When an O atom (bonded to 2 In, 1 Ga and 1 Zn; 2.78 Å from the defect) at interstitial H (charge -1; as a hydroxyl; nearest metals Ga at 2.4 Å, Ga at 2.4 Å, Zn at 2.5 Å, In at 3.1 Å and In at 3.2 Å) in a-InGaZnO4 (cooling rate 3 K/ps) is calculated with HSE06 on r2SCAN geometries (remark: such values missed their lab check; a learned potential made the glass; metals trap two of the electrons, and in HSE06 such forms are almost never as stable as charge +1; includes a lasting rearrangement of the glass), the C_Q (e²qQ/h) of ¹⁷O is -2.13 MHz.